Computed values

## PtNi2Cu3Al6 (P4mm), neutral Ni-on-Cu antisite (next to 8 Al, 5 Cu and 1 Ni), 48-atom cell, from the pure elements
OFR2 results
remark: doubtful: it includes the strain energy of another functional's geometry
formation energy E_f: -1.08 eV

## monoclinic Pt5Cu7 (C2/m), neutral interstitial O (O_i), Pt-rich limit, 36-atom supercell
r²SCAN results
formation energy E_f: 0.69 eV

## Mg14NiSn (P-6m2), neutral C interstitial, 32-atom cell, from the pure elements
AM05 results
remark: doubtful: it includes the strain energy of another functional's geometry
formation energy E_f: 1.12 eV

## triclinic SrCuBiSe3 (P-1), neutral Bi-on-Sr antisite (Bi_Sr), 36-atom cell, μi = μi(pure element)
r²SCAN results
formation energy E_f: 4.77 eV